Computed values

Task: estimate the SCAN result for a two-dimensional (2D) nanosheet of MoNbTiS6 (remark: doubtful: the cell and its end members may not have kept one structure).
Answer: energy of mixing from Ti2MoS6 and Nb2MoS6 as such sheets 14.87 meV/atom